Calculations on Co₂FeSi(110) surface (space group Fm3̄m) with PET-MAD yield an E_ads(CO, molecular) (MLIP energies and geometries) of -2.35 eV.